| compound | space group | system | theory | remark | result |
|---|---|---|---|---|---|
| cesium potassium fluoride (CsK₂F₃) | #164 | - | GGA-PBEsol | without LO-TO splitting | highest-frequency Γ mode without LO–TO splitting 273 cm⁻¹ |
| Cu7Ge | Fm-3m | - | HSE12s | - | theoretical energy band gap 0.00 eV |
| Si₃CO₈ | #5 | - | r²SCAN | - | volume per atom 14.0 A^3/atom |
| HfWSe₂Te₂ | #187 | - | LDA | doubtful: it relaxed to a cell whose proportions differ from the given one's by over 8% | volume per atom 22.5 A^3/atom |
| tantalum ruthenium nitride (TaRuN) | #129 | - | GGA-PBEsol | - | bulk modulus B 320 GPa |
| TeSeO₆ | #155 | superlattice period 2 + 2 | PET-MAD-S 1.6 (machine-learned potential) | - | volume per atom 10.4 A^3/atom |
| FeB-type HfSi | - | +2.25% shear, axes [010] and [100] | HSE | - | density of states N(E) averaged over approximately EF ± 0.2 eV 0.171 states/eV per atom; E(ε) − E(0) 4.236 meV/atom; shear stress σs 3.545 GPa |
| Al4S2TeSe3 | P1 | - | evGW@r2SCAN | - | theoretical energy band gap 4.03 eV |